Calculated properties

Compound, Symmetry, Functional, Result
LiSr2Pt4Si3, "P-4m2, #115", DFT (r2SCAN), Sr NQCC (absolute value) 22.0 MHz; position of the highest-frequency peak in the strontium NQR spectrum 3.66 MHz
Mg4B6O12Se, I-43m, DFT (r2SCAN), B NQCC (absolute value) 0.132 MHz; position of the highest-frequency peak in the boron NQR spectrum 0.066 MHz; principal component of the electric field gradient at the oxygen site 9.75 ×10²¹ V/m²; oxygen electric field gradient (EFG) asymmetry parameter 0.57; O NQCC (absolute value) 6.03 MHz; position of the highest-frequency peak in the oxygen NQR spectrum 1.71 MHz
CaLaPt2Zn2, "P-3m1, #164", DFT (r2SCAN), La NQCC (absolute value) 35.0 MHz; position of the highest-frequency peak in the lanthanum NQR spectrum 7.51 MHz; principal component of the electric field gradient at the zinc site 10.5 ×10²¹ V/m²; zinc electric field gradient (EFG) asymmetry parameter 0.00; Zn NQCC (absolute value) 30.8 MHz; position of the highest-frequency peak in the zinc NQR spectrum 9.25 MHz
In2GaI3, Immm, r2SCAN+rVV10, Ga NQCC (absolute value) 6.27 MHz; position of the highest-frequency peak in the gallium NQR spectrum 3.17 MHz
Ca2LaNi, "Cmcm, #63", DFT (r2SCAN), La NQCC (absolute value) 19.6 MHz; position of the highest-frequency peak in the lanthanum NQR spectrum 3.78 MHz; principal component of the electric field gradient at the nickel site -9.18 ×10²¹ V/m²; nickel electric field gradient (EFG) asymmetry parameter 0.39; Ni NQCC (absolute value) 36.0 MHz; position of the highest-frequency peak in the nickel NQR spectrum 18.4 MHz
ordered Mg0.5Hg0.5O, "C2/c, #15", DFT (r2SCAN), O NQCC (absolute value) 8.00 MHz; position of the highest-frequency peak in the oxygen NQR spectrum 2.40 MHz
BaAu6Al, "P4/mmm, #123", DFT (r2SCAN), Al NQCC (absolute value) 0.149 MHz; position of the highest-frequency peak in the aluminum NQR spectrum 0.045 MHz
LaRh2GeN, "Cmcm, #63", DFT (r2SCAN), N NQCC (absolute value) 1.71 MHz; position of the highest-frequency peak in the nitrogen NQR spectrum 1.37 MHz
La3CoSiS7, "P6_3, #173", DFT (r2SCAN), Co NQCC (absolute value) 10.7 MHz; position of the highest-frequency peak in the cobalt NQR spectrum 2.29 MHz; principal component of the electric field gradient at the silicon site -0.96 ×10²¹ V/m²; silicon electric field gradient (EFG) asymmetry parameter 0.00
Y3RhAu2Zn3, "P-62m, #189", DFT (r2SCAN), Zn NQCC (absolute value) 8.71 MHz; position of the highest-frequency peak in the zinc NQR spectrum 2.61 MHz
Pd8Cu2Ga, "C2/m, #12", DFT (r2SCAN), Ga NQCC (absolute value) 6.48 MHz; position of the highest-frequency peak in the gallium NQR spectrum 3.39 MHz
CeRu4B4, "I4_1/acd, #142", DFT (r2SCAN), B NQCC (absolute value) 0.403 MHz; position of the highest-frequency peak in the boron NQR spectrum 0.214 MHz